First-principles data

With DFT (PBE), we obtain for Cu5Al (P2/m) a shortest interatomic contact of 2.558 angstrom. With HSE06 hybrid DFT, we obtain for a slab cut parallel to the (110) plane of CsI (thickness ≈ 10 Å, Rb substituted for the outermost Cs) a CBM depth below vacuum of 1.8 eV. Calculations on the neutral C interstitial in Pd (27-atom simulation cell) with DFT-LDA (remark: doubtful) yield a DOS near E_F (about ±0.4 eV) of 1.293 states/eV per atom. Calculations on the (11-20) surface of ScInO3 (R3c) (10.8 Å film) with HSE03 yield an ionization energy of 7.4 eV.